Simulation summary

Calculations on C8H4F6N4Zn [P64] with r2SCAN+rVV10 yield a dE_g/dP of -100 meV/GPa, a calculated ∂Eg/∂(ln V) of 1.30 eV, a calculated volume deformation potential of the minimum direct band gap of 0.75 eV and a bulk modulus under hydrostatic loading of 12.9 GPa.